{"formula": "Rb2WOCl5", "sg": "I4mm", "case": "uniaxial [001] strain of -0.75%", "xc": "MS-PBEl", "electronic density of states near the Fermi level (within about 0.2 eV) [states/eV per atom]": 0.463}
{"formula": "YRu2GeSi", "sg": "I4mm", "case": "(001) plane strained biaxially by +2%", "xc": "HSE12+SOC", "V/N [Å³ per atom]": 17.3}
{"formula": "Nb4B2SnS", "sg": "P-6m2", "xc": "DFT-r2SCAN", "V/N [Å³ per atom]": 15.3}
{"formula": "Zr2TiNi", "sg": "P4/mmm", "xc": "PET-OMAD-S (machine-learned potential)", "remark": "without LO-TO splitting", "highest phonon wavenumber at q = 0 (without LO–TO splitting) [1/cm]": 223}
{"formula": "Al5NAs4", "sg": "Imm2", "xc": "r2SCAN+rVV10", "formation energy [eV/atom]": -0.64}
{"formula": "NiInGe", "sg": "F-43m", "xc": "optB88-vdW", "formation energy [eV/atom]": -0.12}
{"formula": "CoAlGe", "sg": "P4/nmm", "case": "(110) plane strained biaxially by +2%", "xc": "DFT-r2SCAN", "out-of-plane strain normal to (110) [%]": -1.246}
{"formula": "BaSrPt2Ge6", "sg": "Amm2", "case": "-1.5% uniaxial strain along [001], other dimensions held", "xc": "rev-vdW-DF2", "electronic density of states near the Fermi level (within about 0.2 eV) [states/eV per atom]": 0.325, "E(ε) − E(0) [meV atom⁻¹]": 1.843, "uniaxial tensile stress (negative in compression) [GPa]": -1.887}